| compound | system | method | remark | ²⁷Al isotropic hyperfine coupling constant [MHz] | ²⁷Al anisotropic hyperfine constant b (A∥ = a + 2b) [MHz] |
|---|---|---|---|---|---|
| alpha-aluminium oxide | Ru-for-Al substitution (RuAl), charge 0, spin 1/2, about C3 symmetry, nucleus: Al with 6 O at 1.85 to 1.99 Å, 3.54 Å from the atom with the most spin, mean of 3 alike | r2SCAN on HSE06 geometries | the isotropic part lacks core polarization | 3.39 | 0.72 |